We ran r2SCAN+rVV10 on C4H14Br4N2Pb in P-1 and found that its elastic constant (C11) is 31.8 GPa, its elastic constant (C12) is 20.1 GPa, its elastic constant (C13) is 12.1 GPa, its elastic constant (C22) is 35.0 GPa, its elastic constant (C23) is 12.2 GPa and its elastic constant (C33) is 25.0 GPa.
We ran r2SCAN on LiSr2CoN2 (lithium strontium cobalt nitride) in P42/mnm and found that its elastic constant (C11) is 108 GPa, its elastic constant (C12) is 62.1 GPa, its elastic constant (C13) is 40.5 GPa, its elastic constant (C33) is 126 GPa, its elastic constant (C44) is 30.1 GPa and its elastic constant (C66) is 51.1 GPa.
When intermetallic ZrPtCu in I4mm is calculated with r2SCAN, the elastic constant (C11) is 214 GPa, the elastic constant (C12) is 150 GPa, the elastic constant (C13) is 121 GPa, the elastic constant (C33) is 321 GPa, the elastic constant (C44) is 55.3 GPa and the elastic constant (C66) is 106 GPa.
When C13H9BF2N2S in Cc is calculated with r2SCAN+rVV10, the elastic constant (C11) is 17.0 GPa, the elastic constant (C12) is 7.5 GPa, the elastic constant (C13) is 10.4 GPa, the elastic constant (C22) is 21.2 GPa, the elastic constant (C23) is 6.2 GPa and the elastic constant (C33) is 15.3 GPa.
When intermetallic Pd2Ag3Au6 in C2/m is calculated with r2SCAN, the elastic constant (C44) is 42.6 GPa, the elastic constant (C55) is 33.1 GPa, the elastic constant (C66) is 23.2 GPa, the elastic constant (C15) is 5.2 GPa, the elastic constant (C25) is 9.8 GPa and the elastic constant (C35) is -15.9 GPa.
We ran r2SCAN on intermetallic SrLaMg4 in F-43m and found that its elastic constant (C11) is 53.9 GPa, its elastic constant (C12) is 21.6 GPa and its elastic constant (C44) is 24.6 GPa.
We ran r2SCAN on intermetallic CaYNi in Cmcm and found that its elastic constant (C44) is 30.2 GPa, its elastic constant (C55) is 17.9 GPa and its elastic constant (C66) is 18.2 GPa.
We ran r2SCAN on Al2CuSSe3 in P1 and found that its elastic constant (C44) is 23.8 GPa, its elastic constant (C55) is 21.2 GPa, its elastic constant (C66) is 27.9 GPa, its elastic constant (C14) is 0.2 GPa, its elastic constant (C15) is -5.2 GPa and its elastic constant (C16) is -3.9 GPa.
When Ca2PtP (calcium platinum phosphide) in Amm2 is calculated with r2SCAN, the elastic constant (C44) is 33.4 GPa, the elastic constant (C55) is 29.3 GPa and the elastic constant (C66) is 21.7 GPa.
When AlFe2GaNi2Ti2 in P-4m2 is calculated with r2SCAN, the elastic constant (C11) is 304 GPa, the elastic constant (C12) is 71.6 GPa, the elastic constant (C13) is 123 GPa, the elastic constant (C33) is 253 GPa, the elastic constant (C44) is 116 GPa and the elastic constant (C66) is 69.2 GPa.
When MgRhZn in Amm2 is calculated with r2SCAN, the elastic constant (C44) is 74.6 GPa, the elastic constant (C55) is 36.5 GPa and the elastic constant (C66) is 80.0 GPa.
We ran r2SCAN on intermetallic ErMn4Al8 in I4/mmm and found that its elastic constant (C11) is 242 GPa, its elastic constant (C12) is 29.4 GPa, its elastic constant (C13) is 33.4 GPa, its elastic constant (C33) is 203 GPa, its elastic constant (C44) is 77.2 GPa and its elastic constant (C66) is 74.6 GPa.
When Gd2O5Si in C2/c is calculated with r2SCAN, the elastic constant (C44) is 55.0 GPa, the elastic constant (C55) is 71.6 GPa, the elastic constant (C66) is 43.9 GPa, the elastic constant (C15) is -9.6 GPa, the elastic constant (C25) is -2.1 GPa and the elastic constant (C35) is 24.1 GPa.
We ran r2SCAN+rVV10 on La6Sb2Se3Te in C2/m and found that its elastic constant (C44) is 70.8 GPa, its elastic constant (C55) is 28.3 GPa, its elastic constant (C66) is 23.8 GPa, its elastic constant (C15) is 21.8 GPa, its elastic constant (C25) is -11.9 GPa and its elastic constant (C35) is -9.7 GPa.
When C20H22CdN8O6 in P-1 is calculated with r2SCAN+rVV10, the elastic constant (C44) is 10.6 GPa, the elastic constant (C55) is 10.2 GPa, the elastic constant (C66) is 8.2 GPa, the elastic constant (C14) is 0.9 GPa, the elastic constant (C15) is 4.5 GPa and the elastic constant (C16) is 3.8 GPa.
When RbSSe2Sn in P-1 is calculated with r2SCAN+rVV10, the elastic constant (C45) is 4.5 GPa, the elastic constant (C46) is -0.6 GPa and the elastic constant (C56) is 0.4 GPa.
When intermetallic Ba2PdIn2 in C2/m is calculated with r2SCAN, the elastic constant (C46) is 0.4 GPa.
When La3Mg7Pt4 in C2/m is calculated with r2SCAN, the elastic constant (C44) is 35.5 GPa, the elastic constant (C55) is 17.6 GPa, the elastic constant (C66) is 21.2 GPa, the elastic constant (C15) is -3.3 GPa, the elastic constant (C25) is -0.1 GPa and the elastic constant (C35) is -1.3 GPa.
We ran r2SCAN on intermetallic Zr3Ni8Al in R3m and found that its elastic constant (C11) is 298 GPa, its elastic constant (C12) is 132 GPa, its elastic constant (C13) is 116 GPa, its elastic constant (C33) is 312 GPa, its elastic constant (C44) is 64.5 GPa and its elastic constant (C14) is -5.7 GPa.
When intermetallic Ti5MnPt6 in Immm is calculated with r2SCAN, the elastic constant (C11) is 271 GPa, the elastic constant (C12) is 150 GPa, the elastic constant (C13) is 170 GPa, the elastic constant (C22) is 344 GPa, the elastic constant (C23) is 150 GPa and the elastic constant (C33) is 272 GPa.
We ran r2SCAN on intermetallic ScZr2Au in Immm and found that its elastic constant (C44) is 35.8 GPa, its elastic constant (C55) is 53.2 GPa and its elastic constant (C66) is 37.8 GPa.
When intermetallic ScFe6Al6 in Immm is calculated with r2SCAN, the elastic constant (C11) is 303 GPa, the elastic constant (C12) is 27.2 GPa, the elastic constant (C13) is 75.1 GPa, the elastic constant (C22) is 303 GPa, the elastic constant (C23) is 20.5 GPa and the elastic constant (C33) is 305 GPa.
When hexagonal Sb2Te is calculated with r2SCAN+rVV10, the elastic constant (C11) is 86.0 GPa, the elastic constant (C12) is 25.4 GPa, the elastic constant (C13) is 24.1 GPa, the elastic constant (C33) is 34.8 GPa, the elastic constant (C44) is 33.8 GPa and the elastic constant (C14) is -18.6 GPa.
We ran r2SCAN on Ba4AlNbO8 (barium aluminum niobium oxide) in P21/c and found that its elastic constant (C11) is 144 GPa, its elastic constant (C12) is 57.4 GPa, its elastic constant (C13) is 49.1 GPa, its elastic constant (C22) is 130 GPa, its elastic constant (C23) is 66.4 GPa and its elastic constant (C33) is 121 GPa.